First-principles data

Heusler Au<sub>2</sub>InU, (110) surface plane, Au2InU termination above Au2InU by DFT-r2SCAN => electron work function 3.7 eV
HfTi4N4 in I4/m, (001) surface, ending in HfTi4N4 over HfTi4N4 by DFT-r2SCAN => electron work function 2.8 eV
Tm<sub>6</sub>Ni<sub>2</sub>Ga intermetallic in Immm, orthorhombic, (100) surface plane, Tm termination above Tm and Tm<sub>2</sub>Ni<sub>2</sub>Ga by DFT-r2SCAN => electron work function 2.9 eV
ZnRuO4 in P2/c, (110) surface, ending in 2 O over ZnRu by DFT-r2SCAN => electron work function 6.1 eV
zirconium lead sulfide Zr<sub>5</sub>Pb<sub>3</sub>S in P6<sub>3</sub>/mcm, hexagonal, (10-10) surface plane, Pb termination above Zr by DFT-r2SCAN => electron work function 4.3 eV
NbNiTe5 in Cmcm, (041) surface, ending in half a plane of Te over half a plane of Te, Te, Nb, NiTe (out of NiTe2) and Nb by r2SCAN+rVV10 => electron work function 4.9 eV
ZnGeAs<sub>2</sub> (zinc germanium arsenide) in R3m, rhombohedral, (01-12) surface plane, Zn termination above Ge by DFT-r2SCAN => electron work function 5.0 eV
MnSn intermetallic in P6/mmm, hexagonal, (10-11) surface plane, 2 Mn termination above Sn by DFT-r2SCAN => electron work function 3.8 eV
niobium boride Nb<sub>3</sub>B<sub>2</sub> in P4/mbm, tetragonal, (110) surface plane, Nb termination above 2 Nb by DFT-r2SCAN => electron work function 4.7 eV [measured: Nb3B2 (P4/mbm): work function 3.3 eV (thermionic emission)]
GeN<sub>3</sub>Y<sub>4</sub> in P6<sub>3</sub>/mmc, hexagonal, (10-10) surface plane, Y<sub>2</sub>GeN<sub>2</sub> termination above Y<sub>4</sub>N<sub>2</sub> by DFT-r2SCAN => electron work function 3.5 eV
OsAl in Pm-3m, (111) surface, ending in half a plane of Os over Al by DFT-r2SCAN => electron work function 4.9 eV
silver copper manganese selenide AgCu<sub>2</sub>MnSe<sub>4</sub> in I-42m, tetragonal, (110) surface plane, AgMnSe<sub>2</sub> termination above Se by DFT-r2SCAN => electron work function 5.8 eV